Calculated properties

CdMgSSe (P3m1, No. 156), biaxially strained by -2.4% in the (10-10) plane, cell otherwise fixed by DFT-PBE → computed band gap 1.47 eV
CrFe2Ni (P4mm) by DFT-PBE → computed band gap 0.00 eV
K2Sb4S7 (C2/c, No. 15) by HSE06@PBE → computed band gap 2.20 eV
Al2PAs (P3m1, No. 156), under biaxial strain of -2% in the (0001) plane by HSE06@PBE → computed band gap 1.76 eV